Simulation summary

At the PBEsol on r2SCAN geometries level, the point defect Cu(Si) in RhSi in Pnma (rich limits set by the pure elements or spontaneous vacancies, ignoring other compounds) (remark: not checked against measurements) shows a solution energy of Cu under Rh-rich conditions, relative to bulk Cu of 0.79 eV and a solution energy of Cu under Si-rich conditions, relative to bulk Cu of 2.56 eV. According to DD-PBE0 on r2SCAN geometries, a single interstitial Ge atom in a-Zr₂Al₂O₇ (charge +2, Fermi level at mid-gap, mean over cells' lowest sites) (remark: not checked against measurements; a learned potential made the glass) has an incorporation energy relative to an isolated Ge atom of -3.00 eV. At the RPBE on r2SCAN geometries level, a single interstitial K atom in a-W₃₉Si₂₃N₃₈ (relaxed from the largest voids, mean over sites) (remark: not checked against measurements; a learned potential made the glass; the glass settled further at some sites) shows a solution energy relative to bulk K of 0.81 eV. At the r2SCAN level, a single interstitial Na atom in a-Ta₃₆Si₁₄N₅₀ (relaxed from the largest voids, mean over sites) (remark: not checked against measurements; a learned potential made the glass; the glass settled further at some sites; an estimate, as the glass settled further at some sites) shows a solution energy relative to bulk Na of -0.17 eV. According to DD-PBE0 on r2SCAN geometries, one extra Sn atom in carbon-doped silicon oxide (SiCOH) with a 1:3 methyl-to-Si ratio (charge +1, Fermi level at mid-gap, mean over cells' lowest sites) (remark: not checked against measurements; the glass is a bond-switching model) has an incorporation energy relative to an isolated Sn atom of -0.93 eV. According to r2SCAN, P trapped at a vacancy in Ta in Im-3m (P next to 14 Ta, including the vacancy's formation, P taken from P2 gas) (remark: not checked against measurements) has a dissolution energy neglecting zero-point vibrations of -1.55 eV and a ZPE-corrected solution energy of -1.55 eV. According to r2SCAN, the point defect Ti(Ta) in N₅Ta₄ in I4/m (remark: not checked against measurements) has a heat of solution of titanium (references: bulk Ti and bulk Ta) of -1.54 eV. According to r2SCAN, Pt on Ti's site in TiB2 in P6/mmm (remark: not checked against measurements; may not be converged with the cell's size) has a heat of solution of platinum (references: bulk Pt and bulk Ti) of 6.12 eV. According to RPBE on rescaled r2SCAN geometries, I trapped at a vacancy of Hf in HfN in Fm3̄m (I next to 6 N and 12 Hf, including the vacancy's formation, I taken from HI with release of H2, removed Hf referred to the pure element) (remark: not checked against measurements) has a dissolution energy neglecting zero-point vibrations of 8.42 eV and a ZPE-corrected solution energy (ZPE from r2SCAN) of 8.44 eV. At the r2SCAN level, the point defect Beᵢ in Si₂W in I4/mmm (remark: not checked against measurements; may not be converged with the cell's size) shows a solution energy of Be relative to bulk Be of 2.43 eV. According to RPBE on r2SCAN geometries, the point defect Reᵢ in NbSi₂ in P6₂22 (remark: not checked against measurements) has a solution energy of Re relative to bulk Re of 3.76 eV. According to PBEsol on r2SCAN geometries, interstitial Cd in WN in Pm-3m (remark: not checked against measurements; it pushes an atom of W off its site) has a solution energy of Cd relative to bulk Cd of 4.40 eV. According to HSE06 on r2SCAN geometries, an extra Au atom in hydrogenated amorphous silicon nitride (SiN:H) with 20% H (charge +2, Fermi level at mid-gap, mean over cells' lowest sites) (remark: not checked against measurements; the glass is a bond-switching model; an electronic state is unsure; charge or spin leaves the guest in some cells; the guest binds to a flaw of the glass in some cells) has an incorporation energy relative to an isolated Au atom of 1.04 eV. At the PBEsol on r2SCAN geometries level, an extra Ag atom in hydrogenated amorphous carbon (a-C:H) with 36% H (charge -1, Fermi level at mid-gap, mean over cells' lowest sites) (remark: not checked against measurements; the glass is a bond-switching model; the glass settled further in some cells) shows a solution energy relative to bulk Ag of 3.00 eV and an incorporation energy relative to an isolated Ag atom of -0.09 eV. According to optB86b-vdW on r2SCAN geometries, the point defect Cr(Ru) in RuTi in Pm3̄m (remark: not checked against measurements) has a heat of solution of chromium (references: bulk Cr and bulk Ru) of 1.05 eV. At the r2SCAN on r2SCAN+rVV10 geometries level, one N2 molecule in a-GeSe₂ (at one cell's lowest site, centred 3.28 Å from the nearest atom of the undisturbed glass, closest contact N to Se 3.33 Å) (remark: not checked against measurements; a learned potential made the glass) shows an E(host + dissolved gas) − E(host) − E(free gas) of 0.09 eV. According to r2SCAN+rVV10 on r2SCAN geometries, an extra La atom in amorphous CaMgSi2O6 (charge +2, Fermi level at mid-gap, mean over cells' lowest sites) (remark: not checked against measurements; a learned potential made the glass; charge or spin leaves the guest in some cells) has a solution energy relative to bulk La of -3.22 eV and an incorporation energy relative to an isolated La atom of -7.43 eV. At the DD-PBE0 on r2SCAN geometries level, a single interstitial Ir atom in a-La₂O₃ (charge 0, mean over cells' lowest sites) (remark: not checked against measurements; a learned potential made the glass; charge or spin leaves the guest in some cells; the glass settled further in some cells) shows an incorporation energy relative to an isolated Ir atom of -4.42 eV. According to r2SCAN, an extra Sn atom in amorphous TiB2 (relaxed from the largest voids, mean over sites) (remark: not checked against measurements; a learned potential made the glass; an estimate, as the glass settled further at some sites; the glass settled further at some sites) has a solution energy relative to bulk Sn of 1.55 eV. At the optB86b-vdW on r2SCAN geometries level, interstitial Sb in TaN in P-6m2 (remark: not checked against measurements; it pushes an atom of N off its site) shows a solution energy of Sb relative to bulk Sb of 14.26 eV. At the RPBE on r2SCAN geometries level, the point defect Pd(Hf) in Hf in P6₃/mmc (remark: not checked against measurements) shows a solution energy of Pd relative to bulk Pd of -0.54 eV. According to r2SCAN on r2SCAN+rVV10 geometries, one CO2 molecule in a-As₂Se₃ (at one cell's lowest site, centred 3.07 Å from the nearest atom of the undisturbed glass, closest contact O to Se 3.29 Å) (remark: not checked against measurements; a learned potential made the glass) has an E(host + dissolved gas) − E(host) − E(free gas) of -0.10 eV. At the RPBE on r2SCAN geometries level, the point defect Sb(C) in CNb in Fm3̄m (remark: not checked against measurements; the ideal crystal is unstable in this method) shows a solution energy of Sb relative to bulk Sb and diamond of 6.92 eV. According to PBEsol on r2SCAN geometries, the point defect Be(Si) in MoSi₂ in I4/mmm (remark: not checked against measurements; may not be converged with the cell's size) has a heat of solution of beryllium (references: bulk Be and bulk Si) of 0.66 eV.